Formula  Symmetry  Functional  Specific surface energy [J/m²]
(102)-oriented KNaVMoO6 surface  P4/nmm  DFT (r2SCAN)  0.7